Simulation summary

r²SCAN+rVV10 run on silicon (Si) (Cmcm) (remark: doubtful) finished: N(E) within ~0.4 eV of E_F = 0.363 states/eV per atom
r2SCAN run on CdGePSb (Pc), ordering with P1 symmetry, 50% of pairs unlike finished: E − E(I212121 ordering) = 16.11 meV/atom